First-principles data

We ran HSE06+BSE on BaB₂GeO₆ (R3̄, no. 148) (uniaxial strain ∥ [0001]: +1.5%) and found that its binding energy of the first direct exciton is 1.093 eV, its first bright exciton energy E_X is 5.669 eV and its 589 nm refractive index with excitonic contributions included is 1.858.
When Sn₄SSeTe₂ (R3̄m, no. 166) is calculated with r²SCAN (remark: without LO-TO splitting), the highest Γ-point phonon frequency is 188 cm^-1.
When Zn₃MgS₂Te₂ (C2, no. 5) (uniaxial strain ∥ [100]: -0.8%) is calculated with PET-OMat-S (machine-learned potential), the ΔE vs. the undeformed cell is 0.247 meV atom⁻¹ and the uniaxial stress σ (positive in tension) is -0.390 GPa.
When Mg₆GeO₈ (Fm3̄m, no. 225) is calculated with GGA-PBEsol, the total (electronic + ionic) dielectric constant is 9.
When GaInCd₂Ag₄ (Cmmm, no. 65) is calculated with BEEF-vdW, the N(E) within ~0.2 eV of E_F is 0.307 states/eV per atom.
When Cd6HgSe3Te4 (R3m) is calculated with Stillinger-Weber (force field), the average volume per atom is 31 Å³ per atom.
We ran GGA-PBEsol on ZrNiSi4 (R-3m) and found that its elastic constant C44 is 97.91 GPa, its direction-averaged ω_p is 3.145 eV, its ρ_0λ averaged over transport directions is 26.38 10⁻¹⁶ Ω m², its resistivity–mean free path product in the basal plane is 36.56 10⁻¹⁶ Ω m², its Poisson's ratio from the Hill-averaged bulk and shear moduli is 0.273 and its polycrystalline P-wave velocity is 7.174 km s⁻¹.
We ran HSE on Cu₂ScLuO₂Te₂ (P4mm, no. 99) and found that its average volume per atom is 18 Å³ per atom.
When AuPt₂Ti₃ (P4/mmm, no. 123) (keeping the Sc₃Pt₂Au lattice) is calculated with PBEsol+SOC, the magnetization M is 0.3 μB/atom.
When Sr₂AsBr (R3̄m, no. 166) (+1.2% biaxial strain parallel to (0001)) is calculated with r²SCAN, the ΔE vs. the undeformed cell is 1.972 meV atom⁻¹ and the average in-plane stress (σ_xx + σ_yy)/2 (tensile > 0) is 0.782 GPa.
We ran HSE on wurtzite ZnS (P63mc) and found that its computed band gap is 3.5 eV. As measured, ZnS (P63mc) has a band gap of 3.91 eV (2H, 2 K, gap at Gamma).
We ran WC on KScTe2 (R-3m) and found that its harmonic mean of the directional hole effective masses is 0.279 m_e, its polycrystalline shear modulus in the Voigt-Reuss-Hill approximation is 19.82 GPa, its modulus of elasticity (Hill average) is 49.37 GPa, its elastic constant C11 is 63.04 GPa and its elastic constant C12 is 16.50 GPa.
We ran r²SCAN on GaAuBe₂Se₄ (I4̄2m, no. 121) and found that its average electron effective mass is 0.16 m_e.
When La3YO4Br2I2 (I4mm) is calculated with r2SCAN+D3(BJ)-ATM, the average volume per atom is 24 Å³ per atom.
We ran PET-OMAD-S (machine-learned potential) on SnSi₄Ge₂C (Cm, no. 8) and found that its polycrystalline shear modulus in the Voigt-Reuss-Hill approximation is 45.99 GPa, its modulus of elasticity (Hill average) is 117.6 GPa, its Γ-point frequency of the computational cell's topmost phonon branch is 697.0 cm^-1, its excess enthalpy over a mechanical mixture of Cm SnSi₆C and Cm SnGe₆C is 7.641 meV atom⁻¹, its Poisson's ratio from the Hill-averaged bulk and shear moduli is 0.279 and its empirical-model Hv is 6.945 GPa.
We ran r2SCAN+D3(BJ) on bismuth selenochloride (BiSeCl) (Pmmn, no. 59) and found that its mass per unit volume is 6.007 g/cm3, its mean NN distance is 2.818 Å, its a is 4.131 Å, its unit cell dimension b is 5.769 Å, its c-axis length is 7.503 Å and its average distance from the Bi site to its 6 nearest neighbors is 2.871 Å.
We ran GGA-PBEsol on AlPOTe₃ (P1, no. 1) and found that its formation energy from the elements is -0.5 eV per atom.
We ran r²SCAN on Mo₂YLaN₆ (Pm, no. 6) (uniaxial strain ∥ [001]: -2.4%) and found that its ΔE vs. the undeformed cell is 3.162 meV atom⁻¹ and its uniaxial stress σ (positive in tension) is -2.591 GPa.
We ran HSEsol+SOC on CdAuNi₂ (P4/mmm, no. 123) (uniaxial strain ∥ [100]: +1%) and found that its N(E) within ~0.2 eV of E_F is 0.307 states/eV per atom and its mean carrier speed at the Fermi energy is 6.613 10⁵ m/s.
We ran PET-OMAD-S (machine-learned potential) on MgZrGa2 (P4/mmm) and found that its polycrystalline shear modulus in the Voigt-Reuss-Hill approximation is 50.21 GPa, its modulus of elasticity (Hill average) is 124.0 GPa, its elastic constant C11 is 125.8 GPa, its elastic constant C12 is 31.00 GPa, its elastic constant C13 is 62.99 GPa and its elastic constant C33 is 152.8 GPa.
We ran GW (G₀W₀@HSE06) on Cu2CdSiSeTe3 (Cm) (-3% uniaxial strain along [100]) and found that its computed band gap is 1.3 eV.
We ran MACE-MPA-0 (machine-learned potential) on Co₂MgB₂ (I4/mmm, no. 139) and found that its bulk modulus K is 166 GPa.
When AuMgRbS₂ (Cmme, no. 67) is calculated with WC (remark: doubtful: it includes the strain energy of another functional's geometry), the formation energy from the elements is -1.0 eV per atom.
When Zn₃Pt₂Mg (P6/mmm, no. 191) is calculated with HISS, the computed band gap is 0.0 eV.
We ran r2SCAN+SOC on VPd2Pt (P4/mmm) (-2.4% biaxial strain in the (100) plane) and found that its computed band gap is 0.0 eV.
When CdCs₂GeS₄ (I4̄, no. 82) is calculated with DD-RSH-CAM, the computed min. direct gap is 4.096 eV.
We ran GGA-PBEsol on Bi₂CoO₆ (P3̄1m, no. 162) (remark: doubtful: two programs disagree under PBEsol) and found that its magnetization M is 0.3 μB/atom.
We ran SevenNet-l3i5 (machine-learned potential) on Co4N (Pm-3m) (+0.8% biaxial strain in the (001) plane) and found that its average volume per atom is 10 Å³ per atom.
When cadmoselite (cadmium selenide) (under biaxial strain of +1.6% in the (112̄0) plane, other dimensions fixed) is calculated with GGA-PBEsol, the ΔE vs. the undeformed cell is 4.311 meV atom⁻¹ and the average in-plane stress (σ_xx + σ_yy)/2 (tensile > 0) is 1.734 GPa.
When AlB3P3As (Pm) is calculated with DFT-LDA (remark: doubtful: the gap is so narrow that the bands may be crossed or inverted), the computed band gap is 0.1 eV.
When Sn₂Pb₄SeTe₅ (P3m1, no. 156) is calculated with HSE, the computed min. direct gap is 0.767 eV.
When Ga₃InBa₂ (Cm, no. 8) is calculated with PET-OMat-S (machine-learned potential), the polycrystalline shear modulus in the Voigt-Reuss-Hill approximation is 23.87 GPa, the modulus of elasticity (Hill average) is 57.69 GPa, the Poisson's ratio from the Hill-averaged bulk and shear moduli is 0.208, the polycrystalline P-wave velocity is 3.339 km s⁻¹, the transverse elastic wave velocity in the polycrystal is 2.026 km s⁻¹ and the θ_D from the mean sound velocity is 218.2 K.